{"formula": "monoclinic hafnium dioxide", "sg": "P21/c", "case": "N_O-Cu_i, charge 0, on the O site with 4 Hf at 2.14 to 2.25 Å, atom: Cu with 3 O at 1.90 to 2.40 Å, 1 N at 1.92 Å and 5 Hf at 2.56 to 2.83 Å, part of the defect", "xc": "HSE06 ΔSCF on r2SCAN geometries", "remark": "such values missed their lab check, which had only other elements", "Cu 2p core-level shift with respect to Cu_Hf in the -3 charge state [eV]": 3.15}